DFT results

formula, case, theory, remark, result
Hf–N bond-breaking reaction of Hf(OH)3-NHHf(OH)3 (a cluster representing an oxidized hafnium nitride surface) with F⁻ in water, "with 3 extra explicit water molecules and 1 M etchant, route where the new group first attaches to the metal", PBE0-D3(BJ)/SMD//B3LYP-D4, "this method missed its lab check; the change with temperature is unreliable; the metal has fewer neighbors than in many solids, so may react far more easily than its film; the metal may hold too few waters; ωB97M-V's barriers on metals are below measured ones; forms with a further bridge, which can be much lower, were left out", log10 of the per-bond transition state theory rate in s⁻¹ at 80 °C in 1 M etchant 4.4
hydrolytic cleavage of the silicon–germanium bond of the SiGe model compound SiH(GeH3)2-GeH3 by H3O⁺ in aqueous acid, "1 M etchant, +3 explicit H2O, direct reaction, no adduct formed", LC-ωPBE-D3(BJ)/SMD//B3LYP-D4, "this method missed its lab check; the change with temperature is unreliable; probably too high, as the hydronium must stay beside the bond; ωB97M-V's barriers for Ge and SiGe are far above those from measured etch rates", log10 of the per-bond transition state theory rate in s⁻¹ at 80 °C in 1 M etchant -16.0; log10 of the per-bond transition state theory rate in s⁻¹ at 160 °C in 1 M etchant -12.5